DFT results

## Zn₂Sn₂PAs₃ in C2, no. 5
r²SCAN results
ΔH_f: -0.26 eV per atom

## CuBiS2 in Pnma
r²SCAN results
longest Bi bond length in the first coordination shell: 2.674 Å

## Ta₄GeSi in I422, no. 97, at the lattice parameters of Hf₄GeSi
HSE12 results
calculated E_g: 0.00 eV

## MgZnO₂ in P6̄m2, no. 187
GGA-PBEsol results
lowest zone-centre optic mode frequency (negative when imaginary): 197.2 cm⁻¹
lattice thermal conductivity at room temperature, averaged over x, y and z: 28.03 W/(m·K)
basal-plane (⊥ c) lattice thermal conductivity at room temperature: 22.86 W/(m·K)
c-axis phonon thermal conductivity κ_ph at room temperature: 38.37 W/(m·K)
average κ_L at room temperature (isotopically pure): 29.10 W/(m·K)

## Ca2Pd2Sn in Immm
MACE-MPA-0 (machine-learned potential) results
remark: without LO-TO splitting
top zone-centre optical mode: 171 cm⁻¹

## Zr₄GaC₂P in P6̄m2, no. 187
MS-PBEl results
average DOS within approximately ±0.2 eV of the Fermi level: 0.388 states/eV per atom

## CdHgZnSe₃ in Pmm2, no. 25, at the lattice parameters of CdHgZnS₃
r²SCAN results
calculated minimum direct energy gap: 0.830 eV

## In in I4/mmm, no. 139, -1% uniaxial strain parallel to [001]
r²SCAN results
in-plane ρλ product: 7.574 10⁻¹⁶ Ω m²
ρλ along the c-axis: 6.719 10⁻¹⁶ Ω m²